Simulation summary

## LaRu2B2, (010) thin film, about 9 Å thick
PBEsol+DMFT results
largest lasting moment of a d shell in the paramagnet: 0.143 μB
largest instantaneous moment of a d shell: 1.520 μB
mass enhancement of the quasiparticles: 1.136

## LiCrS2 (space group C2/m, no. 12)
PBEsol+DMFT results
largest lasting moment of a d shell in the paramagnet: 3.021 μB
largest instantaneous moment of a d shell: 3.240 μB

## Rh2Ni3, (001) thin film, about 13 Å thick ({110} on the underlying cubic axes)
PBEsol+DMFT results
largest lasting moment of a d shell in the paramagnet: 0.510 μB
largest instantaneous moment of a d shell: 1.256 μB
mass enhancement of the quasiparticles: 1.824

## NbVFe2 (space group P4/mmm), (110) surface, 3.9 Å film
PBEsol+DMFT results
largest lasting moment of a d shell in the paramagnet: 0.549 μB
largest instantaneous moment of a d shell: 1.927 μB
mass enhancement of the quasiparticles: 1.587

## D022 VAl3 (space group I4/mmm, no. 139)
PBEsol+DMFT results
largest lasting moment of a d shell in the paramagnet: 0.163 μB
largest instantaneous moment of a d shell: 1.845 μB

## Ba2CuO3 (space group Immm, no. 71)
PBEsol+DMFT results
largest lasting moment of a d shell in the paramagnet: 0.053 μB
largest instantaneous moment of a d shell: 0.689 μB
mass enhancement of the quasiparticles: 1.200

## NiTeS2 (space group R-3m, no. 166)
PBEsol+DMFT results
largest lasting moment of a d shell in the paramagnet: 0.355 μB
largest instantaneous moment of a d shell: 1.151 μB

## V4Cr3Ru (space group Pmmm, no. 47)
PBEsol+DMFT results
largest lasting moment of a d shell in the paramagnet: 0.159 μB
largest instantaneous moment of a d shell: 1.961 μB
mass enhancement of the quasiparticles: 1.227